Calculated properties

V₁₂FeCoNi₂ intermetallic [Fm-3]
functional: DFT (PBEsol)
crystal density: 7.209 g/cm³
mean nearest-neighbour (NN) spacing: 2.355 Å
lattice parameter a: 9.194 Å
mean nearest-neighbour (NN) distance of cobalt for a coordination number of 12: 2.574 Å
mean nearest-neighbour (NN) distance of iron for a coordination number of 12: 2.559 Å

Cs3RbLi2In2Cl12 [R3m]
functional: DFT (r2SCAN)
crystal density: 3.440 g/cm³
mean nearest-neighbour (NN) spacing: 2.755 Å
lattice parameter a: 7.300 Å
c: 36.18 Å
mean nearest-neighbour (NN) distance of cesium for a coordination number of 12: 3.680 Å
mean nearest-neighbour (NN) distance of rubidium for a coordination number of 12: 3.674 Å

MnCs₂H₅F [I4mm]
functional: DFT (PBEsol)
crystal density: 3.383 g/cm³
mean nearest-neighbour (NN) spacing: 1.972 Å
lattice parameter a: 6.133 Å
c: 9.000 Å
mean F NN distance: 1.884 Å
mean H NN distance: 1.627 Å

SrAlSn intermetallic [P6₃/mmc]
functional: DFT (r2SCAN)
crystal density: 4.481 g/cm³
mean nearest-neighbour (NN) spacing: 2.949 Å
lattice parameter a: 4.610 Å
c: 18.79 Å
mean nearest-neighbour (NN) distance of aluminum for a coordination number of 7: 3.053 Å